Relaxed structures from a DFT study of S on Nb's site at the 1/2⟨111⟩ edge dislocation in Nb (Im-3m)

They can include metastable forms and reference structures, such as a clean host or a free molecule. Learned potentials proposed many of the starting structures, and made any amorphous part.

The defect in the dipole's cell (Nb413S), relaxed in PBEsol with the first 234 atoms held:
414
Lattice="32.6508 0 0 0.5205 27.8185 -2.6723 0 0 8.0168" pbc="T T T"
Nb 3.41 17.716 -1.375
Nb 6.192 17.789 -1.361
Nb 11.879 22.409 -1.353
Nb 14.924 26.809 -1.356
Nb 11.954 26.943 -1.353
Nb 9.033 27.004 -1.351
Nb 8.995 17.804 -1.336
Nb 11.789 17.762 -1.32
Nb 3.279 22.367 -1.34
Nb 6.155 22.422 -1.344
Nb 9.017 22.437 -1.348
Nb 32.827 26.71 -1.335
Nb 3.171 26.859 -1.346
Nb 6.121 26.969 -1.348
Nb 3.302 5.685 -0.053
Nb 6.39 5.885 -0.086
Nb 30.233 0.993 -0.014
Nb 0.581 1.146 -0.026
Nb 15.481 1.141 0.003
Nb 3.584 1.307 -0.032
Nb 12.477 1.31 0.004
Nb 6.557 1.438 -0.029
Nb 9.505 1.443 -0.002
Nb 21.5 5.403 -0.008
Nb 24.36 5.384 -0.013
Nb 27.224 5.407 -0.016
Nb 18.624 5.462 0.002
Nb 30.104 5.469 -0.021
Nb 0.351 5.561 -0.037
Nb 15.724 5.557 0.021
Nb 12.765 5.692 0.037
Nb 16.091 10.279 -0.03
Nb 32.67 10.267 0.012
Nb 2.693 10.448 0
Nb 13.425 10.468 -0.014
Nb 5.356 10.669 -0.003
Nb 10.761 10.688 -0.009
Nb 8.059 10.792 -0.005
Nb 2.559 15.285 -0.034
Nb 5.293 15.411 -0.029
Nb 10.831 15.423 0.014
Nb 8.061 15.461 -0.008
Nb 2.405 20.04 -0.023
Nb 5.227 20.105 -0.019
Nb 8.063 20.132 -0.009
Nb 10.899 20.116 -0.001
Nb 2.25 24.59 0.007
Nb 5.172 24.683 -0.001
Nb 8.065 24.728 -0.011
Nb 10.952 24.707 -0.021
Nb 9.659 5.895 0.06
Nb 4.67 8.166 1.25
Nb 7.227 8.385 1.241
Nb 20.5 3.145 1.339
Nb 23.394 3.094 1.328
Nb 26.281 3.11 1.319
Nb 17.57 3.249 1.349
Nb 29.187 3.184 1.31
Nb 32.135 3.3 1.299
Nb 2.482 3.455 1.286
Nb 5.515 3.633 1.29
Nb 8.533 3.694 1.328
Nb 20.587 7.726 1.312
Nb 23.418 7.691 1.316
Nb 26.255 7.699 1.328
Nb 29.085 7.746 1.334
Nb 17.778 7.8 1.318
Nb 31.895 7.833 1.331
Nb 15.009 7.916 1.344
Nb 2.006 7.959 1.305
Nb 1.711 12.812 1.332
Nb 4.395 12.996 1.317
Nb 12.624 12.958 1.338
Nb 7.131 13.103 1.322
Nb 9.905 13.091 1.343
Nb 4.333 17.747 1.3
Nb 7.125 17.8 1.319
Nb 9.928 17.796 1.343
Nb 4.239 22.39 1.33
Nb 7.11 22.431 1.327
Nb 9.97 22.432 1.323
Nb 1.178 26.762 1.334
Nb 4.16 26.903 1.324
Nb 12.938 26.906 1.319
Nb 7.095 26.991 1.324
Nb 10.002 26.994 1.32
Nb 14.587 3.4 1.363
Nb 11.556 3.588 1.361
Nb 12.324 8.103 1.392
Nb 9.76 8.363 1.449
Nb 1.583 1.199 2.643
Nb 4.579 1.356 2.639
Nb 7.54 1.46 2.65
Nb 31.067 5.497 2.647
Nb 1.327 5.598 2.631
Nb 4.307 5.744 2.611
Nb 7.445 5.911 2.619
Nb 3.465 15.334 2.638
Nb 6.213 15.436 2.649
Nb 3.344 20.066 2.65
Nb 11.918 24.685 2.648
Nb 31.23 1.042 2.654
Nb 16.484 1.085 2.673
Nb 13.477 1.254 2.675
Nb 10.491 1.409 2.674
Nb 19.585 5.438 2.669
Nb 22.454 5.392 2.662
Nb 25.314 5.388 2.658
Nb 28.182 5.424 2.655
Nb 16.697 5.521 2.687
Nb 13.761 5.641 2.702
Nb 10.708 5.841 2.738
Nb 30.86 10.171 2.688
Nb 0.913 10.322 2.68
Nb 14.311 10.4 2.653
Nb 3.578 10.52 2.668
Nb 11.655 10.622 2.663
Nb 6.257 10.727 2.669
Nb 8.96 10.781 2.669
Nb 11.748 15.392 2.689
Nb 8.987 15.458 2.673
Nb 6.172 20.118 2.656
Nb 9.008 20.131 2.667
Nb 11.842 20.102 2.672
Nb 3.228 24.626 2.676
Nb 6.139 24.705 2.668
Nb 9.026 24.729 2.659
Nb 5.519 8.267 3.889
Nb 21.468 3.121 4.008
Nb 24.356 3.092 3.997
Nb 27.246 3.13 3.988
Nb 18.552 3.208 4.018
Nb 30.165 3.218 3.98
Nb 0.478 3.348 3.967
Nb 15.587 3.345 4.031
Nb 3.492 3.516 3.958
Nb 12.568 3.525 4.036
Nb 6.523 3.672 3.973
Nb 9.539 3.677 4.014
Nb 21.529 7.71 3.985
Nb 24.364 7.689 3.992
Nb 27.2 7.711 4.003
Nb 18.711 7.77 3.987
Nb 30.025 7.771 4.008
Nb 0.172 7.871 3.996
Nb 15.926 7.873 4.006
Nb 2.905 8.016 3.965
Nb 13.208 8.029 4.043
Nb 8.07 8.384 3.988
Nb 2.602 12.876 4
Nb 13.518 12.897 4.004
Nb 5.299 13.046 3.986
Nb 8.057 13.111 4.001
Nb 10.819 13.059 4.019
Nb 2.492 17.678 3.969
Nb 5.261 17.772 3.977
Nb 8.06 17.805 4
Nb 10.86 17.782 4.021
Nb 2.317 22.342 4.008
Nb 5.198 22.408 4.001
Nb 8.063 22.436 3.999
Nb 10.923 22.423 3.994
Nb 2.176 26.812 4.002
Nb 5.144 26.94 3.997
Nb 13.928 26.86 3.991
Nb 8.065 27.003 3.995
Nb 10.976 26.972 3.992
Nb 10.613 8.295 4.126
Nb 29.24 0.946 5.333
Nb 32.231 1.093 5.322
Nb 14.479 1.197 5.348
Nb 2.585 1.254 5.315
Nb 5.571 1.402 5.312
Nb 11.483 1.362 5.349
Nb 8.523 1.462 5.334
Nb 20.543 5.418 5.339
Nb 23.407 5.386 5.333
Nb 26.268 5.395 5.329
Nb 29.142 5.445 5.326
Nb 32.032 5.528 5.313
Nb 2.31 5.639 5.299
Nb 5.342 5.82 5.266
Nb 15.199 10.337 5.321
Nb 1.804 10.383 5.349
Nb 12.541 10.544 5.335
Nb 4.464 10.599 5.34
Nb 9.86 10.743 5.339
Nb 7.158 10.771 5.339
Nb 1.658 15.23 5.313
Nb 4.376 15.377 5.312
Nb 7.136 15.454 5.328
Nb 4.285 20.088 5.324
Nb 7.117 20.128 5.332
Nb 9.954 20.126 5.343
Nb 4.203 24.656 5.346
Nb 7.102 24.72 5.337
Nb 9.988 24.722 5.328
Nb 12.888 24.658 5.317
Nb 17.661 5.49 5.352
Nb 14.746 5.596 5.37
Nb 11.752 5.76 5.393
Nb 8.58 5.912 5.356
Nb 31.768 10.217 5.36
Nb 9.91 15.445 5.353
Nb 12.66 15.353 5.362
Nb 1.266 24.55 5.356
Nb 31.147 3.257 6.648
Nb 1.477 3.4 6.634
Nb 4.504 3.579 6.631
Nb 3.794 8.084 6.621
Nb 6.368 8.347 6.551
Nb 22.432 3.104 6.676
Nb 25.318 3.097 6.667
Nb 19.529 3.174 6.687
Nb 28.215 3.155 6.657
Nb 16.581 3.294 6.699
Nb 13.58 3.459 6.709
Nb 10.547 3.64 6.699
Nb 7.53 3.692 6.659
Nb 19.647 7.746 6.658
Nb 22.473 7.699 6.658
Nb 25.31 7.691 6.669
Nb 28.143 7.726 6.677
Nb 16.848 7.834 6.669
Nb 30.961 7.8 6.679
Nb 1.093 7.912 6.66
Nb 14.101 7.968 6.701
Nb 8.903 8.386 6.742
Nb 0.82 12.751 6.68
Nb 3.497 12.938 6.667
Nb 11.725 13.014 6.689
Nb 6.211 13.083 6.66
Nb 8.982 13.107 6.681
Nb 11.458 8.194 6.768
Nb 22.625 17.173 -1.387
Nb 19.914 17.321 -1.364
Nb 27.942 17.261 -1.363
Nb 30.61 17.432 -1.372
Nb 0.663 17.591 -1.377
Nb 23.899 21.799 -1.376
Nb 20.667 22.054 -1.407
Nb 17.666 22.237 -1.379
Nb 14.757 22.35 -1.362
Nb 20.945 26.447 -1.353
Nb 17.945 26.635 -1.357
Nb 25.315 17.052 -1.342
Nb 17.243 17.507 -1.337
Nb 14.544 17.658 -1.32
Nb 27.13 22 -1.299
Nb 30.128 22.164 -1.316
Nb 33.044 22.272 -1.331
Nb 23.885 26.331 -1.334
Nb 26.831 26.405 -1.319
Nb 29.821 26.554 -1.325
Nb 21.792 19.555 -0.132
Nb 19.216 19.806 -0.063
Nb 21.442 0.842 0.003
Nb 24.344 0.805 -0.005
Nb 27.265 0.87 -0.008
Nb 18.49 0.969 0.002
Nb 24.372 10.019 -0.022
Nb 27.173 10.046 0.001
Nb 18.807 10.137 -0.043
Nb 21.574 10.05 -0.039
Nb 29.945 10.135 0.012
Nb 24.377 14.723 -0.028
Nb 21.624 14.771 -0.038
Nb 27.137 14.789 -0.014
Nb 18.933 14.947 -0.026
Nb 29.83 14.945 -0.024
Nb 16.257 15.133 -0.003
Nb 32.505 15.122 -0.03
Nb 13.566 15.305 0.015
Nb 24.315 19.413 0.013
Nb 29.498 19.798 0
Nb 32.25 19.93 -0.019
Nb 16.496 19.968 -0.009
Nb 13.714 20.062 0
Nb 22.897 24.093 -0.022
Nb 25.895 24.124 0.013
Nb 19.868 24.29 -0.036
Nb 28.937 24.298 0.031
Nb 16.839 24.49 -0.04
Nb 31.942 24.459 0.019
Nb 13.867 24.629 -0.03
Nb 26.851 19.59 0.057
Nb 20.694 12.439 1.293
Nb 23.452 12.37 1.301
Nb 26.233 12.378 1.326
Nb 28.977 12.484 1.335
Nb 17.981 12.586 1.299
Nb 31.681 12.637 1.336
Nb 15.301 12.769 1.317
Nb 23.469 17.029 1.288
Nb 26.158 17.127 1.332
Nb 20.787 17.21 1.299
Nb 28.829 17.314 1.312
Nb 18.129 17.436 1.33
Nb 31.504 17.491 1.302
Nb 1.57 17.637 1.296
Nb 15.45 17.61 1.348
Nb 21.736 21.966 1.29
Nb 18.666 22.19 1.298
Nb 31.106 22.201 1.347
Nb 1.355 22.307 1.337
Nb 15.722 22.319 1.308
Nb 12.839 22.395 1.318
Nb 24.869 26.344 1.343
Nb 21.933 26.393 1.324
Nb 18.947 26.574 1.314
Nb 30.828 26.607 1.345
Nb 15.933 26.753 1.315
Nb 12.712 17.733 1.355
Nb 25.022 21.891 1.354
Nb 28.143 22.072 1.36
Nb 27.83 26.456 1.354
Nb 22.615 19.408 2.519
Nb 22.506 10.031 2.639
Nb 19.726 10.102 2.63
Nb 16.99 10.228 2.637
Nb 25.321 14.694 2.637
Nb 22.545 14.75 2.638
Nb 19.822 14.882 2.646
Nb 30.718 15.003 2.646
Nb 0.751 15.18 2.642
Nb 20.085 19.729 2.608
Nb 20.889 24.204 2.647
Nb 17.842 24.432 2.631
Nb 14.85 24.591 2.639
Nb 22.412 0.824 2.673
Nb 25.312 0.816 2.666
Nb 19.481 0.92 2.672
Nb 28.248 0.907 2.663
Nb 25.31 10.022 2.659
Nb 28.104 10.068 2.678
Nb 28.035 14.832 2.654
Nb 17.147 15.07 2.665
Nb 14.467 15.251 2.684
Nb 27.701 19.678 2.726
Nb 17.414 19.921 2.654
Nb 30.406 19.85 2.665
Nb 0.528 19.967 2.653
Nb 14.65 20.036 2.672
Nb 23.892 24.077 2.674
Nb 26.914 24.178 2.692
Nb 29.944 24.354 2.7
Nb 32.932 24.507 2.686
Nb 25.128 19.472 2.775
Nb 21.614 12.422 3.967
Nb 24.382 12.364 3.983
Nb 27.152 12.41 4.007
Nb 18.88 12.539 3.969
Nb 29.882 12.529 4.009
Nb 16.191 12.709 3.984
Nb 32.573 12.697 4.007
Nb 24.364 17.047 3.981
Nb 21.671 17.16 3.979
Nb 27.048 17.201 3.995
Nb 19.019 17.378 4.003
Nb 29.711 17.379 3.977
Nb 32.405 17.542 3.973
Nb 16.348 17.56 4.017
Nb 13.627 17.698 4.028
Nb 22.852 21.806 3.974
Nb 19.658 22.121 3.969
Nb 29.157 22.115 4.034
Nb 32.077 22.24 4.018
Nb 16.691 22.286 3.972
Nb 13.794 22.374 3.987
Nb 22.919 26.348 4.001
Nb 25.847 26.367 4.024
Nb 19.955 26.502 3.988
Nb 28.824 26.505 4.024
Nb 16.941 26.693 3.988
Nb 31.83 26.661 4.014
Nb 26.152 21.959 4.059
S 23.444 19.242 4.982
Nb 23.379 0.809 5.342
Nb 26.286 0.839 5.339
Nb 20.466 0.875 5.347
Nb 17.493 1.023 5.348
Nb 23.44 10.026 5.316
Nb 26.242 10.03 5.34
Nb 20.65 10.076 5.303
Nb 17.896 10.185 5.305
Nb 23.475 14.743 5.315
Nb 26.226 14.752 5.324
Nb 20.738 14.856 5.311
Nb 28.929 14.893 5.325
Nb 18.044 15.018 5.329
Nb 31.611 15.065 5.315
Nb 21.068 19.671 5.261
Nb 18.32 19.872 5.313
Nb 31.306 19.892 5.331
Nb 1.462 20.003 5.322
Nb 15.588 20.007 5.34
Nb 12.782 20.085 5.345
Nb 21.9 24.132 5.306
Nb 18.85 24.36 5.301
Nb 15.837 24.546 5.308
Nb 29.026 10.101 5.355
Nb 15.363 15.196 5.351
Nb 25.837 19.552 5.44
Nb 28.578 19.744 5.364
Nb 24.892 24.069 5.362
Nb 27.927 24.237 5.377
Nb 30.948 24.41 5.37
Nb 22.532 12.392 6.636
Nb 19.788 12.493 6.634
Nb 17.088 12.649 6.65
Nb 25.304 12.377 6.663
Nb 28.067 12.444 6.68
Nb 30.785 12.583 6.68
Nb 14.412 12.833 6.668

The defect in the dipole's cell (Nb413S), relaxed in PBEsol with the first 230 atoms held:
414
Lattice="32.6508 0 0 0.5205 27.8185 -2.6723 0 0 8.0168" pbc="T T T"
Nb 3.41 17.716 -1.375
Nb 6.192 17.789 -1.361
Nb 11.954 26.943 -1.353
Nb 9.033 27.004 -1.351
Nb 8.995 17.804 -1.336
Nb 3.279 22.367 -1.34
Nb 6.155 22.422 -1.344
Nb 9.017 22.437 -1.348
Nb 32.827 26.71 -1.335
Nb 3.171 26.859 -1.346
Nb 6.121 26.969 -1.348
Nb 3.302 5.685 -0.053
Nb 6.39 5.885 -0.086
Nb 30.233 0.993 -0.014
Nb 0.581 1.146 -0.026
Nb 15.481 1.141 0.003
Nb 3.584 1.307 -0.032
Nb 12.477 1.31 0.004
Nb 6.557 1.438 -0.029
Nb 9.505 1.443 -0.002
Nb 21.5 5.403 -0.008
Nb 24.36 5.384 -0.013
Nb 27.224 5.407 -0.016
Nb 18.624 5.462 0.002
Nb 30.104 5.469 -0.021
Nb 0.351 5.561 -0.037
Nb 15.724 5.557 0.021
Nb 12.765 5.692 0.037
Nb 29.946 10.129 0.016
Nb 32.67 10.267 0.012
Nb 2.693 10.448 0
Nb 13.425 10.468 -0.014
Nb 5.356 10.669 -0.003
Nb 10.761 10.688 -0.009
Nb 8.059 10.792 -0.005
Nb 2.559 15.285 -0.034
Nb 5.293 15.411 -0.029
Nb 10.831 15.423 0.014
Nb 8.061 15.461 -0.008
Nb 2.405 20.04 -0.023
Nb 5.227 20.105 -0.019
Nb 8.063 20.132 -0.009
Nb 10.899 20.116 -0.001
Nb 2.25 24.59 0.007
Nb 5.172 24.683 -0.001
Nb 8.065 24.728 -0.011
Nb 10.952 24.707 -0.021
Nb 9.659 5.895 0.06
Nb 4.67 8.166 1.25
Nb 7.227 8.385 1.241
Nb 20.5 3.145 1.339
Nb 23.394 3.094 1.328
Nb 26.281 3.11 1.319
Nb 17.57 3.249 1.349
Nb 29.187 3.184 1.31
Nb 32.135 3.3 1.299
Nb 2.482 3.455 1.286
Nb 5.515 3.633 1.29
Nb 8.533 3.694 1.328
Nb 26.255 7.699 1.328
Nb 29.085 7.746 1.334
Nb 17.778 7.8 1.318
Nb 31.895 7.833 1.331
Nb 15.009 7.916 1.344
Nb 2.006 7.959 1.305
Nb 1.711 12.812 1.332
Nb 4.395 12.996 1.317
Nb 12.624 12.958 1.338
Nb 7.131 13.103 1.322
Nb 9.905 13.091 1.343
Nb 1.579 17.634 1.296
Nb 4.333 17.747 1.3
Nb 7.125 17.8 1.319
Nb 9.928 17.796 1.343
Nb 1.353 22.313 1.34
Nb 4.239 22.39 1.33
Nb 7.11 22.431 1.327
Nb 9.97 22.432 1.323
Nb 1.178 26.762 1.334
Nb 4.16 26.903 1.324
Nb 12.938 26.906 1.319
Nb 7.095 26.991 1.324
Nb 10.002 26.994 1.32
Nb 14.587 3.4 1.363
Nb 11.556 3.588 1.361
Nb 12.324 8.103 1.392
Nb 9.76 8.363 1.449
Nb 1.583 1.199 2.643
Nb 4.579 1.356 2.639
Nb 7.54 1.46 2.65
Nb 31.067 5.497 2.647
Nb 1.327 5.598 2.631
Nb 4.307 5.744 2.611
Nb 7.445 5.911 2.619
Nb 0.761 15.171 2.644
Nb 3.465 15.334 2.638
Nb 6.213 15.436 2.649
Nb 3.344 20.066 2.65
Nb 11.918 24.685 2.648
Nb 28.252 0.904 2.662
Nb 31.23 1.042 2.654
Nb 16.484 1.085 2.673
Nb 13.477 1.254 2.675
Nb 10.491 1.409 2.674
Nb 19.585 5.438 2.669
Nb 22.454 5.392 2.662
Nb 25.314 5.388 2.658
Nb 28.182 5.424 2.655
Nb 16.697 5.521 2.687
Nb 13.761 5.641 2.702
Nb 10.708 5.841 2.738
Nb 30.86 10.171 2.688
Nb 0.913 10.322 2.68
Nb 14.311 10.4 2.653
Nb 3.578 10.52 2.668
Nb 11.655 10.622 2.663
Nb 6.257 10.727 2.669
Nb 8.96 10.781 2.669
Nb 11.748 15.392 2.689
Nb 8.987 15.458 2.673
Nb 6.172 20.118 2.656
Nb 9.008 20.131 2.667
Nb 32.925 24.504 2.688
Nb 3.228 24.626 2.676
Nb 6.139 24.705 2.668
Nb 9.026 24.729 2.659
Nb 5.519 8.267 3.889
Nb 21.468 3.121 4.008
Nb 24.356 3.092 3.997
Nb 27.246 3.13 3.988
Nb 18.552 3.208 4.018
Nb 30.165 3.218 3.98
Nb 0.478 3.348 3.967
Nb 15.587 3.345 4.031
Nb 3.492 3.516 3.958
Nb 12.568 3.525 4.036
Nb 6.523 3.672 3.973
Nb 9.539 3.677 4.014
Nb 24.364 7.689 3.992
Nb 27.2 7.711 4.003
Nb 18.711 7.77 3.987
Nb 30.025 7.771 4.008
Nb 0.172 7.871 3.996
Nb 15.926 7.873 4.006
Nb 2.905 8.016 3.965
Nb 13.208 8.029 4.043
Nb 8.07 8.384 3.988
Nb 32.579 12.689 4.011
Nb 2.602 12.876 4
Nb 5.299 13.046 3.986
Nb 8.057 13.111 4.001
Nb 10.819 13.059 4.019
Nb 2.492 17.678 3.969
Nb 5.261 17.772 3.977
Nb 8.06 17.805 4
Nb 10.86 17.782 4.021
Nb 2.317 22.342 4.008
Nb 5.198 22.408 4.001
Nb 8.063 22.436 3.999
Nb 10.923 22.423 3.994
Nb 31.825 26.657 4.012
Nb 2.176 26.812 4.002
Nb 5.144 26.94 3.997
Nb 13.928 26.86 3.991
Nb 8.065 27.003 3.995
Nb 10.976 26.972 3.992
Nb 10.613 8.295 4.126
Nb 29.24 0.946 5.333
Nb 32.231 1.093 5.322
Nb 14.479 1.197 5.348
Nb 2.585 1.254 5.315
Nb 5.571 1.402 5.312
Nb 11.483 1.362 5.349
Nb 8.523 1.462 5.334
Nb 20.543 5.418 5.339
Nb 23.407 5.386 5.333
Nb 26.268 5.395 5.329
Nb 29.142 5.445 5.326
Nb 32.032 5.528 5.313
Nb 2.31 5.639 5.299
Nb 5.342 5.82 5.266
Nb 1.804 10.383 5.349
Nb 12.541 10.544 5.335
Nb 4.464 10.599 5.34
Nb 9.86 10.743 5.339
Nb 7.158 10.771 5.339
Nb 1.658 15.23 5.313
Nb 4.376 15.377 5.312
Nb 7.136 15.454 5.328
Nb 1.47 20.009 5.324
Nb 4.285 20.088 5.324
Nb 7.117 20.128 5.332
Nb 9.954 20.126 5.343
Nb 4.203 24.656 5.346
Nb 7.102 24.72 5.337
Nb 9.988 24.722 5.328
Nb 17.661 5.49 5.352
Nb 14.746 5.596 5.37
Nb 11.752 5.76 5.393
Nb 8.58 5.912 5.356
Nb 31.768 10.217 5.36
Nb 9.91 15.445 5.353
Nb 1.266 24.55 5.356
Nb 31.147 3.257 6.648
Nb 1.477 3.4 6.634
Nb 4.504 3.579 6.631
Nb 3.794 8.084 6.621
Nb 6.368 8.347 6.551
Nb 22.432 3.104 6.676
Nb 25.318 3.097 6.667
Nb 19.529 3.174 6.687
Nb 28.215 3.155 6.657
Nb 16.581 3.294 6.699
Nb 13.58 3.459 6.709
Nb 10.547 3.64 6.699
Nb 7.53 3.692 6.659
Nb 19.647 7.746 6.658
Nb 25.31 7.691 6.669
Nb 28.143 7.726 6.677
Nb 16.848 7.834 6.669
Nb 30.961 7.8 6.679
Nb 1.093 7.912 6.66
Nb 14.101 7.968 6.701
Nb 8.903 8.386 6.742
Nb 0.82 12.751 6.68
Nb 3.497 12.938 6.667
Nb 11.725 13.014 6.689
Nb 6.211 13.083 6.66
Nb 8.982 13.107 6.681
Nb 11.458 8.194 6.768
Nb 27.962 17.219 -1.362
Nb 30.626 17.42 -1.372
Nb 0.668 17.586 -1.378
Nb 23.804 21.899 -1.444
Nb 20.697 22.037 -1.388
Nb 17.692 22.229 -1.378
Nb 14.764 22.345 -1.363
Nb 11.881 22.412 -1.353
Nb 23.879 26.351 -1.354
Nb 20.932 26.454 -1.362
Nb 17.942 26.634 -1.364
Nb 14.933 26.806 -1.357
Nb 22.58 17.089 -1.31
Nb 25.272 17.065 -1.347
Nb 19.902 17.307 -1.319
Nb 17.244 17.511 -1.315
Nb 14.545 17.663 -1.314
Nb 11.788 17.764 -1.318
Nb 27.092 21.983 -1.313
Nb 30.124 22.165 -1.332
Nb 33.042 22.278 -1.333
Nb 26.835 26.411 -1.332
Nb 29.823 26.553 -1.33
Nb 21.868 19.527 -0.091
Nb 24.419 19.469 -0.068
Nb 24.342 0.81 -0.008
Nb 21.434 0.851 -0.003
Nb 27.266 0.871 -0.012
Nb 18.486 0.97 -0.001
Nb 24.376 10.019 -0.014
Nb 27.173 10.046 0.006
Nb 18.808 10.141 -0.035
Nb 21.577 10.051 -0.03
Nb 16.092 10.282 -0.026
Nb 24.388 14.707 -0.015
Nb 21.632 14.8 0.004
Nb 27.125 14.782 -0.004
Nb 29.828 14.933 -0.018
Nb 18.923 14.956 0.005
Nb 16.249 15.14 0.013
Nb 32.511 15.114 -0.028
Nb 13.565 15.308 0.02
Nb 19.26 19.811 -0.03
Nb 29.543 19.789 0
Nb 32.266 19.929 -0.016
Nb 16.512 19.968 -0.002
Nb 13.719 20.066 0
Nb 22.874 24.105 -0.032
Nb 25.901 24.144 -0.016
Nb 19.868 24.281 -0.048
Nb 28.932 24.294 0.013
Nb 16.846 24.486 -0.047
Nb 31.937 24.459 0.015
Nb 13.873 24.628 -0.033
Nb 26.928 19.558 0.087
Nb 20.588 7.729 1.314
Nb 23.419 7.693 1.319
Nb 23.452 12.374 1.324
Nb 26.222 12.393 1.337
Nb 20.695 12.453 1.312
Nb 28.969 12.482 1.342
Nb 17.975 12.594 1.312
Nb 31.678 12.635 1.339
Nb 15.298 12.773 1.324
Nb 23.442 17.12 1.349
Nb 26.136 17.146 1.318
Nb 28.837 17.303 1.31
Nb 31.518 17.483 1.301
Nb 21.775 21.915 1.264
Nb 25.114 21.946 1.292
Nb 18.669 22.171 1.29
Nb 31.101 22.209 1.343
Nb 15.725 22.315 1.302
Nb 12.835 22.395 1.316
Nb 21.926 26.395 1.311
Nb 24.862 26.354 1.332
Nb 27.828 26.459 1.344
Nb 18.948 26.564 1.31
Nb 30.828 26.61 1.341
Nb 15.936 26.749 1.315
Nb 20.783 17.244 1.358
Nb 18.137 17.457 1.351
Nb 15.446 17.617 1.358
Nb 12.71 17.737 1.357
Nb 28.159 22.068 1.355
Nb 22.505 10.036 2.648
Nb 19.725 10.102 2.637
Nb 16.989 10.231 2.641
Nb 30.72 15.001 2.648
Nb 20.19 19.751 2.605
Nb 20.894 24.187 2.613
Nb 17.846 24.418 2.622
Nb 14.852 24.586 2.636
Nb 22.408 0.827 2.666
Nb 25.313 0.82 2.664
Nb 19.477 0.919 2.671
Nb 25.307 10.025 2.666
Nb 28.1 10.074 2.681
Nb 22.529 14.753 2.665
Nb 25.285 14.755 2.659
Nb 28.024 14.839 2.662
Nb 19.819 14.896 2.672
Nb 17.146 15.079 2.68
Nb 14.464 15.257 2.692
Nb 24.95 19.545 2.65
Nb 27.703 19.666 2.704
Nb 17.414 19.922 2.656
Nb 30.395 19.85 2.659
Nb 0.529 19.969 2.652
Nb 14.656 20.04 2.674
Nb 11.841 20.104 2.674
Nb 23.897 24.094 2.655
Nb 26.912 24.186 2.685
Nb 29.938 24.359 2.693
S 22.544 19.136 2.844
Nb 22.858 21.821 3.872
Nb 19.679 22.1 3.923
Nb 21.53 7.711 3.988
Nb 21.606 12.409 3.985
Nb 24.375 12.371 3.997
Nb 27.143 12.418 4.008
Nb 18.873 12.533 3.98
Nb 29.879 12.53 4.013
Nb 16.189 12.709 3.993
Nb 13.518 12.898 4.006
Nb 24.387 17.055 4.002
Nb 27.059 17.178 3.967
Nb 19.001 17.387 4.021
Nb 29.727 17.364 3.969
Nb 32.417 17.536 3.967
Nb 16.35 17.565 4.028
Nb 13.63 17.704 4.031
Nb 26.073 21.931 4.022
Nb 29.133 22.124 4.022
Nb 32.074 22.241 4.015
Nb 16.699 22.267 3.966
Nb 13.797 22.373 3.986
Nb 22.899 26.366 3.987
Nb 25.843 26.374 4.013
Nb 19.946 26.502 3.984
Nb 28.82 26.502 4.017
Nb 16.942 26.688 3.984
Nb 21.657 17.12 4.055
Nb 23.375 0.812 5.337
Nb 26.288 0.845 5.333
Nb 20.458 0.877 5.343
Nb 17.489 1.02 5.344
Nb 23.44 10.019 5.324
Nb 26.241 10.031 5.343
Nb 20.646 10.072 5.311
Nb 17.893 10.18 5.31
Nb 15.2 10.338 5.322
Nb 23.452 14.724 5.341
Nb 26.217 14.757 5.335
Nb 28.932 14.879 5.33
Nb 31.615 15.055 5.317
Nb 23.549 19.382 5.269
Nb 21.004 19.641 5.254
Nb 18.358 19.872 5.315
Nb 31.339 19.887 5.325
Nb 15.587 20.008 5.349
Nb 12.78 20.087 5.347
Nb 21.883 24.146 5.286
Nb 24.877 24.113 5.314
Nb 18.861 24.351 5.29
Nb 15.85 24.534 5.302
Nb 12.893 24.659 5.316
Nb 29.024 10.098 5.356
Nb 20.703 14.796 5.363
Nb 18.032 15.01 5.355
Nb 15.36 15.198 5.361
Nb 12.659 15.356 5.364
Nb 26.077 19.492 5.374
Nb 28.643 19.722 5.351
Nb 27.915 24.231 5.359
Nb 30.942 24.407 5.363
Nb 22.474 7.699 6.662
Nb 22.533 12.383 6.663
Nb 25.305 12.366 6.672
Nb 28.059 12.44 6.684
Nb 19.78 12.486 6.657
Nb 17.078 12.65 6.662
Nb 30.781 12.577 6.686
Nb 14.408 12.834 6.673
